First-principles data

| Compound | Symmetry | System | Functional | Remark | Result |
|---|---|---|---|---|---|
| TiWO<sub>5</sub> | Pmn2<sub>1</sub> | uniaxial strain ε = -2% along [010] | PET-OMAD-S (machine-learned potential) | - | V/N 12.9 Å³ per atom |
| ordered Hg<sub>0.5</sub>Zn<sub>0.5</sub>Se<sub>0.5</sub>Te<sub>0.5</sub> | Pmm2 | - | GGA-PBE | - | V/N 29.8 Å³ per atom |
| Ta2N2PCl | Pc | - | PET-MAD-S 1.6 (machine-learned potential) | - | E<sub>f</sub> -0.92 eV/atom |
| InBP<sub>2</sub> | R3m | - | PET-OMAD-S (machine-learned potential) | - | bulk modulus B<sub>0</sub> 88 GPa |
| Ga<sub>2</sub>AlP<sub>2</sub>As | P3m1 | - | PBE0@PBE | - | calculated direct gap E<sub>g</sub>,dir 2.505 eV |
| Sn<sub>4</sub>C<sub>3</sub>Ge | Amm2 | - | PET-MAD-S 1.6 (machine-learned potential) | without LO-TO splitting | highest optical phonon frequency at Γ 574 cm⁻¹ |
| CdMnZnS<sub>3</sub> | Imm2 | (001) in-plane biaxial strain of -0.75% | PET-OMat-S+D3(BJ) (machine-learned potential) | - | energy relative to the unstrained structure 0.391 meV atom⁻¹; mean in-plane stress (negative in compression) -0.400 GPa |
| Sc<sub>2</sub>InN<sub>3</sub> | Immm | uniaxial strain ε = -3.6% along [100] | HSE | - | calculated bandgap energy 2.07 eV |
| RuSi<sub>2</sub> | Fm-3m | - | r²SCAN | - | DOS at the Fermi level 0.776 states/eV per atom; avg. Fermi velocity v<sub>F</sub> 5.675 10⁵ m/s |
| LuSi<sub>2</sub>NbO<sub>8</sub> | I-4m2 | (100) in-plane biaxial strain of +3.6% | GGA-PBEsol | - | unit-cell parameter c 6.140 Å; density ρ 5.527 g/cm³; nearest-neighbor distance averaged over all atoms 1.729 Å; shortest O–neighbor distance in the first coordination shell 1.650 Å; longest O–X distance (X = first-shell neighbor) 1.672 Å; strain along the (100) plane normal -1.745 % |
| ordered Mg<sub>0.5</sub>Zn<sub>0.5</sub>Cl<sub>2</sub> | C2/m | - | LDA | doubtful | reciprocal of the direction-averaged inverse hole effective mass 1.293 m₀ |
| Hf3Si3N8 | Imm2 | at 16 GPa | GGA-PBEsol | - | effective mass of electrons 0.81 m₀ |